MgCdTe2 (P3m1) by HSE06@PBE → calculated band gap 1.9 eV
WTiAl10 (P312) by PET-OMat-S (machine-learned potential) (remark: without LO-TO splitting) → highest zone-center phonon frequency 373 cm-1